DFT results

Formula & System & Method & Remark & Areal density of contacts from the film's Sc to the electrode's W [per nm²] & Shortest length of contacts from the film's Sc to the electrode's W [Å] & Mean length of contacts from the film's Sc to the electrode's W [Å] \\
\hline
(0001)-oriented wurtzite Al$_{0.67}$Sc$_{0.33}$N between shorted (110)-oriented tungsten electrodes & 8 cation planes thick, ordered alloy with zigzag chains of the rarer cation, bcc W strained to fit the film, abrupt single-domain model, with 1 N added for each outermost cation at its top interface, polarized toward the top interface, at the interface that the polarization points away from & r²SCAN+rVV10 & not checked against measurements & 15.7 & 2.70 & 3.31 \\